Simulation summary

* SnNb2CGe2 in I-4m2: GGA-PBEsol (remark: doubtful: it relaxed to a cell whose proportions differ from the given one's by over 8%) density of states N(E) averaged over approximately EF ± 0.2 eV 0.461 states/eV per atom
* orthorhombic Co1 Fe1 Ni1 Pt1 in Pmmm: GGA-PBE density of states N(E) averaged over approximately EF ± 0.2 eV 0.674 states/eV per atom, spin polarisation in the vicinity of the Fermi level -41.66 %, largest local spin magnetic moment μ_spin 2.905 μ_B
* NbSe2, sheet, +0.75% biaxial strain in its plane: GFN1-xTB (tight binding) density of states N(E) averaged over approximately EF ± 0.2 eV 1.594 states/eV per atom, strain energy per atom 0.630 meV atom⁻¹, avg. in-plane σ2D (tension > 0) 0.406 N/m
* tetragonal Au1 Se2 Tl1 in I-4m2: LAK density of states N(E) averaged over approximately EF ± 0.2 eV 0.717 states/eV per atom, average Fermi velocity 3.852 10⁵ m/s
* rhombohedral Hf1 N5 Nb1 Ti3 in R3m, (0001) biaxial strain, ε∥ = +1%, ε⊥ = 0: r²SCAN density of states N(E) averaged over approximately EF ± 0.2 eV 0.415 states/eV per atom
* tetragonal Cu1 O2 Sn1 in P4/nmm: r²SCAN+D3(BJ) density of states N(E) averaged over approximately EF ± 0.2 eV 0.363 states/eV per atom
* Ag2Cu3PdSn2 in Pm: DFT-LDA density of states N(E) averaged over approximately EF ± 0.2 eV 0.286 states/eV per atom
* monoclinic Au3 Pd1 Sb1 in P2/m: GGA-PBEsol density of states N(E) averaged over approximately EF ± 0.2 eV 0.434 states/eV per atom
* bcc tantalum: GGA-PBEsol density of states N(E) averaged over approximately EF ± 0.2 eV 1.306 states/eV per atom, average Fermi velocity 6.118 10⁵ m/s, direction-averaged Drude plasma frequency 9.088 eV, directionally averaged resistivity–mean free path product 4.128 10⁻¹⁶ Ω m² [measured: plasma energy 6.2 eV]
* rhombohedral Ca1 Cd1 Ge2 Li4 in R-3m: GGA-PBEsol density of states N(E) averaged over approximately EF ± 0.2 eV 0.206 states/eV per atom
* orthorhombic Nb1 O4 W1 in Cmmm, +1.5% (001) biaxial strain: rev-vdW-DF2 density of states N(E) averaged over approximately EF ± 0.2 eV 0.507 states/eV per atom, strain energy per atom 8.143 meV atom⁻¹, average in-plane stress (σxx + σyy)/2 (tensile > 0) 7.686 GPa
* tetragonal I2 O1 Te1 V2 in P4mm: MS2 density of states N(E) averaged over approximately EF ± 0.2 eV 0.892 states/eV per atom
* rhombohedral Hf1 Nb1 O4 in R-3m: r²SCAN density of states N(E) averaged over approximately EF ± 0.2 eV 1.010 states/eV per atom
* cubic ordered Sn0.5Ge0.5 in F-43m: PBE+SOC density of states N(E) averaged over approximately EF ± 0.2 eV 0.058 states/eV per atom
* hexagonal Fe1 Nb1 Se4 in P-6m2, -2.4% (0001) biaxial strain: rev-vdW-DF2 density of states N(E) averaged over approximately EF ± 0.2 eV 0.725 states/eV per atom, spin polarisation in the vicinity of the Fermi level -8.39 %, largest local spin magnetic moment μ_spin 1.587 μ_B, strain energy per atom 13.38 meV atom⁻¹, average in-plane stress (σxx + σyy)/2 (tensile > 0) -4.277 GPa
* cubic Fe1 S3 Y1 in Pm-3m: GGA-PBE density of states N(E) averaged over approximately EF ± 0.2 eV 0.823 states/eV per atom, spin polarisation in the vicinity of the Fermi level -70.62 %, largest local spin magnetic moment μ_spin 2.277 μ_B
* orthorhombic B1 Li1 O1 Te1 in Pmm2: LAK density of states N(E) averaged over approximately EF ± 0.2 eV 0.156 states/eV per atom, average Fermi velocity 9.997 10⁵ m/s
* monoclinic Ni3 Pd1 Si2 Sn2 in Pm, -1.5% (001) biaxial strain: GGA-PBE density of states N(E) averaged over approximately EF ± 0.2 eV 0.464 states/eV per atom
* tetragonal N3 Ti2 Zr1 in I4/mmm, -4.5% strain along [100], no Poisson relaxation: GGA-PBE density of states N(E) averaged over approximately EF ± 0.2 eV 0.360 states/eV per atom
* cubic Co2 Nb1 in Fd-3m, (111) biaxial strain, ε∥ = +1%, ε⊥ = 0: revPBE density of states N(E) averaged over approximately EF ± 0.2 eV 1.607 states/eV per atom
* trigonal S1 Se1 Ti1 in P3m1: DFT-LDA density of states N(E) averaged over approximately EF ± 0.2 eV 0.270 states/eV per atom, average Fermi velocity 3.711 10⁵ m/s
* D019 MoRh3 in P6_3/mmc: r²SCAN (remark: doubtful) density of states N(E) averaged over approximately EF ± 0.2 eV 0.791 states/eV per atom
* HfTiB2 in R-3m, on the lattice of HfTiC2: GGA-PBE density of states N(E) averaged over approximately EF ± 0.2 eV 0.466 states/eV per atom, average Fermi velocity 5.432 10⁵ m/s, direction-averaged Drude plasma frequency 6.228 eV, ωp (basal plane) 6.251 eV, c-axis Drude plasma frequency 6.182 eV, directionally averaged resistivity–mean free path product 7.949 10⁻¹⁶ Ω m²
* monoclinic Ni1 Pd2 Pt1 Si4 in Pm, ε_[100] = +2%, uniaxial: GGA-PBE density of states N(E) averaged over approximately EF ± 0.2 eV 0.287 states/eV per atom
* LaMg in Pm-3m, on the lattice of LaZn: RPBE density of states N(E) averaged over approximately EF ± 0.2 eV 0.897 states/eV per atom, average Fermi velocity 4.330 10⁵ m/s
* hexagonal Mo1 Se4 Ta1 in P-6m2: DFT-LDA density of states N(E) averaged over approximately EF ± 0.2 eV 0.449 states/eV per atom
* Hf3Zr3Al2N2 in Amm2, +3.6% biaxial strain in the (100) plane, other dimensions held: GGA-PBEsol density of states N(E) averaged over approximately EF ± 0.2 eV 0.527 states/eV per atom, strain energy per atom 43.17 meV atom⁻¹, average in-plane stress (σxx + σyy)/2 (tensile > 0) 10.71 GPa
* rhombohedral As1 Ni1 O3 in R-3c: GGA-PBE (remark: not the ground state) density of states N(E) averaged over approximately EF ± 0.2 eV 0.353 states/eV per atom, spin polarisation in the vicinity of the Fermi level -54.60 %, largest local spin magnetic moment μ_spin 1.309 μ_B
* hexagonal As1 Cd2 In1 in P6_3/mmc, external pressure of 2 GPa: GGA-PBE density of states N(E) averaged over approximately EF ± 0.2 eV 0.346 states/eV per atom
* tetragonal rutile vanadium dioxide: GGA-PBEsol density of states N(E) averaged over approximately EF ± 0.2 eV 0.502 states/eV per atom, spin polarisation in the vicinity of the Fermi level 83.29 %, largest local spin magnetic moment μ_spin 0.801 μ_B
* Pt2GeSi in Pmn21, -1.5% biaxial strain in the (010) plane: GGA-PBE (remark: doubtful: the k-mesh, or the interpolation on it, may be too coarse) density of states N(E) averaged over approximately EF ± 0.2 eV 0.254 states/eV per atom
* trigonal Ga2 Ge2 Se5 in P-3m1: GGA-PBEsol density of states N(E) averaged over approximately EF ± 0.2 eV 0.188 states/eV per atom